DFT results

Crystal & System & Method & Remark & Reaction energy of the ligand's uptake [eV] \\
\hline
adsorbate-free m-HfO2(-111) & reaction Hf(dmae)* + Hdmae(g) → Hf(dmae)2* + H* (on O) (dmae = 2-dimethylaminoethoxide) at a top Hf atom (originally bonded to 6 O), 1.31 nm² cell & r²SCAN+rVV10 & not checked against measurements; a state may be metastable; crowded by its periodic images & -2.13 \\
am-Al2O3 with 7.2 F per nm² of surface & reaction Al(NMe2)* + F* + Ga(NMe2)3(g) → Al(NMe2)2* + GaF(NMe2)2(g) at a top Al atom (originally bonded to 2 O and 2 F), 1.11 nm² cell & rev-vdW-DF2//r²SCAN+rVV10 & not checked against measurements; a state may be metastable; one patch of a glass that a learned potential made; the surface is metastable, as it has a lower form & 0.37 \\
α-AlF3(01-12) at its fivefold site & reaction Al* + F* + C2H6(g) → Al(C2H5)* + HF(g) at a top Al atom (originally bonded to 5 F), 1.92 nm² cell & ωB97M-V//r²SCAN+rVV10 & not checked against measurements; a state may be metastable & 2.56 \\